DFT results

## Hg2ZnTe3 [C2], -0.5% uniaxial strain along [100]
DFT-PBE results
unit cell dimension a: 7.480 Å
length of lattice vector b: 4.938 Å
lattice constant c: 10.38 Å
crystal density: 7.380 g cm⁻³
nearest-neighbor distance averaged over all atoms: 2.709 Å
shortest Te nearest-neighbour distance: 2.684 Å

## TiW [Cmmm], +1.6% biaxial strain in the (010) plane, other dimensions held
PBE+SOC results
theoretical energy band gap: 0.0 eV